First-principles data

SiF$_{3}$CH$_{3}$* → CH$_{3}$* + SiF$_{3}$* on W(110) by optB88-vdW//rev-vdW-DF2 (remark: the same calculation in rev-vdW-DF2 missed its lab check; DFT didn't follow the whole path) => E$_{a}$ from the adsorbed reactant 0.65 eV, transition-state energy referenced to the vapour-phase reactant 0.26 eV
the gas-phase reaction Sn(Me-amd)2 → Sn(Me-amd) + Me-amd, Me-amd: N,N'-dimethylacetamidinato by CCSD(T)//PBE0-D3(BJ) (remark: not checked against measurements; the program warned about an electronic state) => bond dissociation enthalpy (BDE) at 298 K 320.9 kJ/mol
pseudomorphic Os/Zn(0001) by RPBE (remark: the same calculation in r2SCAN+rVV10 missed its lab check on wetting) => film growth energy per atom for ML 1 with unstrained bulk metal as the reference (negative sign = wetting) 1.31 eV, energy cost per atom of growing monolayer 2 from strain-free bulk metal 0.06 eV, energy cost per atom of growing monolayer 3 from strain-free bulk metal -0.05 eV, γ(1 ML/substrate) − γ(bare substrate), with μ$_{metal}$ = E$_{bulk}$ 3.39 J/m^2, cohesive energy per atom of the first monolayer on the substrate, including film–substrate bonding, vs. free atoms (positive = bound) 6.28 eV, ΔE$_{bury}$ per atom (first ML beneath one substrate layer) -0.61 eV
Ca-Si co-doped wurtzite GaN with 12.5% Ca and 12.5% Si on the cation sites, fully relaxed, one Ga$_{36}$Ca$_{6}$Si$_{6}$N$_{48}$ SQS, uniform switching through the layered hexagonal (P6_3/mmc) structure by DFT (r2SCAN) (remark: not checked against measurements) => switching barrier E$_{b}$ 421.3 meV per formula unit, energy of the polarization-reversed state with respect to the starting state, for a fixed dopant arrangement -3.8 meV per formula unit, spontaneous polarization P$_{s}$ (half the switched charge along c) 129.2 μC cm⁻²
electron-induced dipolar dissociation of gaseous SiF$_{3}$(O$_{2}$CH) into F⁻ and SiF$_{2}$(O$_{2}$CH)⁺ by CCSD(T)//ωB97X-D3(BJ) (remark: not checked against measurements) => thermochemical threshold at 0 K 10.74 eV
otherwise clean Si(001)-2×1, band of the Si-H stretch of SiH bonded to Ge and two Si (one mode per cell) at the reacting site before the step H* + H* → H2(g) (at the two atoms of one dimer (Si-H and Ge-H)), 2.4 nm² cell by DFT-PBEsol => ⟨d⟩ of the stretching bonds 1.505 angstrom
a-HfO$_{2}$ with a surface OH coverage of 6.7 per nm², reaction PH3 → PH2* + H*, 1.19 nm² supercell by rev-vdW-DF2//r2SCAN+rVV10 (remark: not checked against measurements; one patch of a glass that a learned potential made; other bonds change too) => final-state energy with products adsorbed, relative to reactants at infinite separation 1.25 eV
interstitial H atom near the interface of a SiO$_{2}$ layer on Si(110), distance to interface 2 = 5.2 Å, in a-SiO$_{2}$, CN(O) = 1 at q = +1, CN(Si) = 1 at q = -1 by hybrid DFT (HSE06) (remark: one site in one model; a metastable level; a lower state of another sort isn't counted; this method missed its lab check; includes rebonding) => ΔQ = (Σ m$_{i}$ ΔR_i²)^½ between charge states 0 and -1 8.1 amu^½ Å